DFT results

formula, symmetry, method, result, experimental value
alpha-MnSO₄, -, DFT-r2SCAN, density 3.46 g/cm³; energy above competing phases -82 meV/atom; cohesive energy 4.65 eV/atom, "density 3.46 g/cm³ (α, X-ray density, from lattice constants)"
RbSrBi, #129, DD-RSH-CAM with spin-orbit coupling, calculated excess of the least direct gap over the band gap by DD-RSH-CAM 0.00 eV, -
LiCoPdF₆, #163, DFT-PBE, largest atomic moment 2.75 μB; magnetisation 0.23 T; size of the spin polarisation at Fermi level 100 %; lead of parallel spins over the best other order 38 meV per magnetic atom, -
BaTiVF₇, #9, DFT-r2SCAN, net moment 0.0 μB per atom, -